{"formula": "amorphous Al₂O₃ surface bearing 7.2 OH groups per nm²", "case": "1,2,4-triazole adsorbed, in-plane cell area 1.11 nm²", "xc": "r2SCAN+rVV10", "remark": "includes a surface proton's move; one patch of a glass that a learned potential made; the slab has a lower form", "adsorption-induced change in cell dipole moment, positive with the positive end outward [e Å]": 0.15, "ΔE_ZPE of adsorption [eV]": 0.07, "ΔS_ads^harm at 250 °C, 1 bar [J/(mol K)]": -185}
{"formula": "chlorinated monoclinic HfO2(-111), with 2.3 terminal Cl and 6.9 bridging Cl per nm²", "case": "MoOCl4 adsorbed, 1.31 nm² cell", "xc": "r2SCAN+rVV10", "remark": "includes the strain of a crowded layer", "adsorption-induced change in cell dipole moment, positive with the positive end outward [e Å]": -0.18, "ΔE_ZPE of adsorption [eV]": 0.01, "ΔS_ads^harm at 250 °C, 1 bar [J/(mol K)]": -170}
{"formula": "amorphous SiO₂ surface bearing 4.1 OH groups per nm²", "case": "H2O adsorbed on a full inhibitor layer of HCOOH (bound by HCOOH + OH* → CHO2* + H2O; 4.1 per nm²), in-plane cell area 1.45 nm²", "xc": "r2SCAN+rVV10", "remark": "one patch of a glass that a learned potential made; the reference surface relaxed to a lower form; the slab has a lower form", "adsorption-induced change in cell dipole moment, positive with the positive end outward [e Å]": 0.08, "ΔE_ZPE of adsorption [eV]": 0.08, "ΔS_ads^harm at 250 °C, 1 bar [J/(mol K)]": -123}